First-principles data

r2SCAN+rVV10 predicts that Nb3Cl7 (Cmce) has a shear modulus G of 23 GPa and a modulus of elasticity in tension of 55 GPa.
DFT-r2SCAN predicts that Al2TiZn (P4/mmm) has a shear modulus G of 90 GPa and a modulus of elasticity in tension of 214 GPa.
r2SCAN+rVV10 gives Ag3S6TaTi (P3) a shear modulus G of 13 GPa and a modulus of elasticity in tension of 36 GPa.
DFT-r2SCAN gives Be4CaCu2La2 (Cmmm) a shear modulus G of 19 GPa and a modulus of elasticity in tension of 52 GPa.
DFT-r2SCAN gives Ca3HfZn10 (Immm) a shear modulus G of 34 GPa and a modulus of elasticity in tension of 87 GPa.
Measurements on GeO2 (amorphous) find a Young's modulus of 43.1 GPa. Measurements on GeO2 (rutile structure, P42/mnm) find a shear modulus of 150.8 GPa (298 K, isotropic average). DFT-r2SCAN gives germanium(IV) oxide (C2/m) a shear modulus G of 67 GPa and a modulus of elasticity in tension of 159 GPa.
r2SCAN+rVV10 predicts that divanadium pentoxide (P1) has a shear modulus G of 47 GPa and a modulus of elasticity in tension of 121 GPa.
r2SCAN+U predicts that Al2NaNi2O12SbSi2 (P-1) has a shear modulus G of 24 GPa and a modulus of elasticity in tension of 65 GPa.
Experiment gives PbNb2O6 (phase not stated) a Young's modulus of 40 GPa (ceramic). r2SCAN+rVV10 predicts that lead niobate (C2/c) has a shear modulus G of 57 GPa and a modulus of elasticity in tension of 146 GPa.
r2SCAN+U+rVV10 predicts that CaCu3O4 (Pm-3n) has a shear modulus G of 71 GPa and a modulus of elasticity in tension of 187 GPa.
DFT-r2SCAN gives As17Co2Zr16 (R-3m) a shear modulus G of 71 GPa and a modulus of elasticity in tension of 179 GPa.
DFT-r2SCAN predicts that Li4CdZnIn4Se4S6 (P21/m) has a shear modulus G of 16 GPa and a modulus of elasticity in tension of 41 GPa.
DFT-r2SCAN gives Sc2Ti3CN4 (I4/mmm) a shear modulus G of 194 GPa and a modulus of elasticity in tension of 462 GPa.
DFT-r2SCAN gives Rh2SbTe3 (Pc) a shear modulus G of 62 GPa and a modulus of elasticity in tension of 155 GPa.
r2SCAN+rVV10 predicts that CaGeNaSe2Te (C2/m) has a shear modulus G of 17 GPa and a modulus of elasticity in tension of 44 GPa.
DFT-r2SCAN predicts that PaTa2 (I4/mmm) has a shear modulus G of 35 GPa and a modulus of elasticity in tension of 96 GPa.
DFT-r2SCAN gives GaIr2 (Pnma) a shear modulus G of 107 GPa and a modulus of elasticity in tension of 285 GPa.
DFT-r2SCAN predicts that TaNbNi6 (P-6m2) has a shear modulus G of 102 GPa and a modulus of elasticity in tension of 268 GPa.
DFT-r2SCAN gives Mg14ZnO15 (I4/m) a shear modulus G of 130 GPa and a modulus of elasticity in tension of 310 GPa.
DFT-r2SCAN gives ZrCoSn (P-62m) a shear modulus G of 78 GPa and a modulus of elasticity in tension of 196 GPa.
DFT-r2SCAN predicts that Ga2N4SnZn (Pc) has a shear modulus G of 90 GPa and a modulus of elasticity in tension of 231 GPa.
DFT-r2SCAN predicts that As8Ga6Mg3 (P-42m) has a shear modulus G of 40 GPa and a modulus of elasticity in tension of 100 GPa.
r2SCAN+U predicts that CuBe3AlO5 (P63mc) has a shear modulus G of 121 GPa and a modulus of elasticity in tension of 304 GPa.
r2SCAN+rVV10 predicts that BiZnInOF6 (P21/c) has a shear modulus G of 35 GPa and a modulus of elasticity in tension of 94 GPa.
DFT-r2SCAN predicts that Ni7P2Zn (I4/mmm) has a shear modulus G of 83 GPa and a modulus of elasticity in tension of 218 GPa.
DFT-r2SCAN predicts that La2O4S5ThZn4 (P-4m2) has a shear modulus G of 47.6 GPa and a modulus of elasticity in tension of 121 GPa.
DFT-r2SCAN gives La4SnSb2 (I-42d) a shear modulus G of 27 GPa and a modulus of elasticity in tension of 70 GPa.
r2SCAN+rVV10 gives rooseveltite (bismuth orthoarsenate) a shear modulus G of 45 GPa and a modulus of elasticity in tension of 118 GPa.
DFT-r2SCAN predicts that Sn7Ge15IrO44(AsO4) (P1) has a shear modulus G of 50 GPa and a modulus of elasticity in tension of 124 GPa.
DFT-PBEsol gives GeIr2Zn (Fm-3m) a shear modulus G of 65 GPa and a modulus of elasticity in tension of 178 GPa.
DFT-r2SCAN gives V4Mo3Tc (Pmmm) a shear modulus G of 61 GPa and a modulus of elasticity in tension of 169 GPa.
r2SCAN+rVV10 predicts that Se5TeW3 (R3m) has a shear modulus G of 37 GPa and a modulus of elasticity in tension of 89 GPa.